{"compound": "Si2H6 adsorbed on W(110), with half a layer of O in threefold hollows (2×1)", "system": "coverage 0.88 per nm², intact", "method": "r2SCAN+rVV10", "remark": "at best metastable, as a reacted form is lower in r2SCAN+rVV10", "shortest adsorbate–surface H–W distance [Å]": 1.95, "largest Δd(Si-H) on adsorption [Å]": 0.067, "maximum change in Si–Si bond length upon adsorption [Å]": 0.007}